DFT results

MoOCl₃* → MoOCl₂* + Cl* on Mo(110) with 8.0 × 10¹⁴ Cl atoms/cm² present beforehand, slab area 1.12 × 10⁻¹⁴ cm² per cell by r²SCAN+rVV10//rev-vdW-DF2 (remark: the same calculation in rev-vdW-DF2 missed its lab check on clean surfaces' barriers; the barrier may be too high, as the path starts above the reactants' lowest state) -> apparent activation energy relative to the gas-phase reactant -0.16 eV, ΔEa,app (covered − clean), with gas-phase reference states 5.41 eV
the reaction Ru(cymene)(chd)* → Ru(chd)* + cymene* on Ru(10-15) precovered with 0.6 cymene per nm², 1.69 nm² cell, chd: 1,3-cyclohexadiene, cymene: p-cymene by optB88-vdW//rev-vdW-DF2 (remark: the same calculation in rev-vdW-DF2 missed its lab check on clean surfaces' barriers; the barrier may be far too high, as the path may not begin at the reactant's lowest pose; the search may have missed a lower arrangement of the layer) -> apparent activation energy relative to the gas-phase reactant -4.32 eV
reaction Ir(hfac)(CO)₂* → Ir(hfac)(CO)* + CO* on Ir(111) precovered with 23.0 B per nm², 1.61 nm² cell, hfac: hexafluoroacetylacetonate by r²SCAN+rVV10//rev-vdW-DF2 (remark: the same calculation in rev-vdW-DF2 missed its lab check on clean surfaces' barriers; the layer has a lower arrangement that the search missed; the surface itself rearranges; the layer rearranges into a higher form than its reference, and a lower one may exist; the search may have missed a lower arrangement of the layer) -> apparent activation energy relative to the gas-phase reactant -3.25 eV, ΔEa,app (covered − clean), with gas-phase reference states 0.09 eV
the reaction Si3H8* → SiH3SiH2SiH2* + H* on Co/Si-terminated CoSi(100) precovered with 3.4 CO per nm², 1.17 nm² cell by optB88-vdW//rev-vdW-DF2 (remark: the same calculation in rev-vdW-DF2 missed its lab check on clean surfaces' barriers) -> apparent activation energy relative to the gas-phase reactant -2.07 eV
reaction Ni(CO)₄* → Ni(CO)₃* + CO* on Ni/Si-terminated NiSi(111) precovered with 2.6 N(CH₃)₂ per nm², slab area 1.16 × 10⁻¹⁴ cm² per cell by rev-vdW-DF2 (remark: this method missed its lab check on clean surfaces' barriers; the layer rearranges into a higher form than its reference, and a lower one may exist; any barrier to entering the layer is left out) -> apparent activation energy relative to the gas-phase reactant -0.04 eV
Cl loss from MoO₂Cl₂* to give MoO₂Cl* and Cl* on the Si-terminated (110) facet of Mo₃Si already carrying 14.8 H adatoms per nm², slab area 1.35 × 10⁻¹⁴ cm² per cell by r²SCAN+rVV10//rev-vdW-DF2 (remark: the same calculation in rev-vdW-DF2 missed its lab check on clean surfaces' barriers; the layer rearranges into a higher form than its reference, and a lower one may exist) -> apparent activation energy relative to the gas-phase reactant -2.42 eV, ΔEa,app (covered − clean), with gas-phase reference states 0.47 eV
the reaction TaI5* → TaI4* + I* on Si-terminated TaSi2(10-12) precovered with 17.7 Ta per nm², 1.53 nm² cell by r²SCAN+rVV10//rev-vdW-DF2 (remark: the same calculation in rev-vdW-DF2 missed its lab check on clean surfaces' barriers; the layer has a lower arrangement that the search missed; the surface itself rearranges; only an estimate, as no saddle converged; a reactant or product has no intact minimum) -> apparent activation energy relative to the gas-phase reactant -8.86 eV
reaction Ni(Me-amd)2* → Ni(Me-amd)* + Me-amd* on Al/Ni-terminated NiAl(110) precovered with 7.3 CH3 per nm², 1.64 nm² cell, Me-amd: N,N'-dimethylacetamidinate by RPBE//rev-vdW-DF2 (remark: any barrier to entering the layer is left out; the top lies below the separated reactants or products) -> apparent activation energy relative to the gas-phase reactant 2.38 eV
reaction SiH₃CH₃* → CH₃* + SiH₃* on Si-terminated tetragonal WSi₂(112) precovered with 16.9 F per nm², slab area 1.24 × 10⁻¹⁴ cm² per cell by optB88-vdW//rev-vdW-DF2 (remark: the same calculation in rev-vdW-DF2 missed its lab check on clean surfaces' barriers; the layer has a lower arrangement that the search missed; the barrier may be too high, as the path starts above the reactants' lowest state; the surface itself rearranges; counts from the reactant's rearranged layer; the top may be too high, as its layer is in a higher form than the reactant's; may include a further rebuilding of the surface; only an estimate, as no saddle converged) -> apparent activation energy relative to the gas-phase reactant 5.30 eV
the reaction HCOOH* → COOH* + H* on Rh(111) precovered with 1.9 (Cp) per nm², 1.57 nm² cell by optB88-vdW//rev-vdW-DF2 (remark: the same calculation in rev-vdW-DF2 missed its lab check on clean surfaces' barriers; any barrier to entering the layer is left out) -> apparent activation energy relative to the gas-phase reactant -0.26 eV
reaction AlH(CH3)2* → Al(CH3)2* + H* on Al-terminated γ-TiAl(110) precovered with 17.5 F per nm², slab area 1.37 × 10⁻¹⁴ cm² per cell by r²SCAN+rVV10//rev-vdW-DF2 (remark: the same calculation in rev-vdW-DF2 missed its lab check on clean surfaces' barriers; the layer has a lower arrangement that the search missed; the barrier may be too high, as the path starts above the reactants' lowest state; the surface itself rearranges; the layer rearranges into a higher form than its reference, and a lower one may exist; the search may have missed a lower arrangement of the layer; may include a further rebuilding of the surface; any barrier to entering the layer is left out; the slab's lower magnetic state isn't used) -> apparent activation energy relative to the gas-phase reactant -0.15 eV
the reaction SiH3N(CH3)2* → SiH2N(CH3)2* + H* on Co/Si-terminated CoSi2(110) by rev-vdW-DF2 (remark: this method missed its lab check; it probably has a faster way to split; DFT didn't follow the whole path) -> apparent activation energy relative to the gas-phase reactant -0.82 eV